compound	space group	system	method	remark	result
CsAuSe3	C2/c	(001) surface, 7.1 Å film	PET-MAD-S 1.6 (machine-learned potential)	-	surface energy 0.13 J/m²
Y₂SrF₈	C2, #5	Cl atom occupying a F lattice site (site 3 of 4), 1/24 substitution	HSE	-	lattice constant a 14.02 Å; lattice constant b 4.184 Å; lattice constant c 5.734 Å; mean distance from the doped site to its 2 nearest neighbours 2.801 Å; change in volume per atom 5.481 %
CdPb₂Se₂Te	P3̄m1, #164	(112̄0) slab, 8.6 Å slab	HSE	-	calculated band gap 1.81 eV
AlAg₆	C2/m, #12	Au atom occupying an Ag lattice site (next to 11 Ag and 1 Al), 1/24 substitution	HSE	-	substitution energy -0.24 eV
stannite-type CdCu₂GeTe₄	-	Ca atom occupying a Cu lattice site, 1/8 substitution	HSE	-	calculated gap between filled and empty levels 0.000 eV
Co₆NbTa₆	R3̄m, #166	(101̄1) slab, 8.4 Å slab	GGA-PBEsol	-	mean distance to the nearest neighbour 2.482 Å; distance between the film's outermost nuclei 7.557 Å; shortest distance between two atoms 2.339 Å
Pb3Zn2S2Te3	Cm	(010) surface, 8.2 Å film	GGA-PBEsol	-	calculated smallest direct gap 1.064 eV
In₅Ag₂Sr	-	film with its surfaces parallel to the (010) planes, ca. 12 Å thick, in the ordered crystal's own setting	GGA-PBEsol	-	work function 4.02 eV
PdGeTe	P2₁3, #198	neutral vacancy on the Pd sublattice, 24-atom host supercell, chemical potentials taken from the elemental phases	r²SCAN	-	formation energy 2.10 eV
PbBrI	R3̄m, #166	neutral Br interstitial, supercell size: 24 atoms	HSE06+D3(BJ)	-	calculated widest gap near the Fermi level 3.003 eV; calculated gap between filled and empty levels 0.000 eV; net spin moment of the cell 1 μB; largest spin moment on one atom 0.271 μB
Pt3Al	Pm-3m	(311) surface, 7.0 Å film	GGA-PBEsol	-	surface energy 2.23 J/m²
Y4As3Sb	Cmmm	-	r²SCAN	-	formation energy -1.71 eV per atom
MnNi3S4	P-43m	Ag substituting for Mn, 1 in 4	LDA	doubtful: it includes the strain energy of another functional's geometry	substitution energy 5.18 eV
U₂CaSrO₈	P2/m, #10	neutral vacancy on the O sublattice (site 3 of 4), 24-atom host supercell, chemical potentials taken from the elemental phases	GGA-PBEsol	-	formation energy 3.09 eV
ZrCuScSe₄	Imma, #74	neutral vacancy on the Se sublattice (next to 1 Cu, 2 Sc and 1 Zr), 28-atom host supercell, chemical potentials taken from the elemental phases	GAM	doubtful: it includes the strain energy of another functional's geometry	formation energy 2.57 eV
Zn₂Ba₃P₄	C2/m, #12	-	r²SCAN	-	volume 25.9 Å³ per atom